DFT results

Q: What does MS0 give for VRu2Ga (Pm-3m)?
A: The calculated energy gap is 0.0 eV.

Task: estimate the r2SCAN meta-GGA result for Pd2Ni13 (P-1).
Answer: atomic volume 11 Å^3/atom

Task: estimate the SevenNet-l3i5+D3(BJ) (machine-learned potential) result for C8H20AsLiO4 (C2/c) (at 12 GPa).
Answer: lowest ω_opt(Γ) (< 0 if imaginary) 30.95 cm-1

Q: What does DFT (PBEsol) give for WAlS4 (C2/m)?
A: The ΔHf is -0.7 eV/atom.

Q: What does r2SCAN meta-GGA give for YNi4Cd (F-43m) (-0.5% biaxial strain in the (001) plane)?
A: The mass per unit volume is 8.598 g/cm^3, the mean nearest-neighbour distance is 2.578 angstrom, the min. Y–1NN distance is 2.881 angstrom, the longest Y bond length in the first coordination shell is 3.013 angstrom and the strain along the (001) plane normal is 0.475 %.

Task: estimate the r2SCAN meta-GGA result for Ra2LaOsO6 (Fm-3m).
Answer: maximum local spin moment 2.141 μ_B and median of the energy distribution of optical transitions 7.548 eV

Task: estimate the evGW@r2SCAN result for C6H8B2O4 (P-1).
Answer: calculated smallest valence-to-conduction band gap at the same k-point 6.617 eV

Task: estimate the PBEsol+DMFT result for Co4NiVS8 (R3m) (+3% biaxial strain in the (0001) plane, other dimensions held).
Answer: max. long-lived d moment (PM state) 1.752 μ_B and maximum instantaneous local moment of a d shell 2.025 μ_B